Calculated properties

amorphous La2O3, selenium on the oxygen site, mean of the individual site values
functional: HSE06
remark: this method missed its lab check; a learned potential made the glass; often inside a band
vertical CTL (+1 → +2) vs. VBM: -0.02 eV
E_CBM − ε_vert(+1→+2): 4.72 eV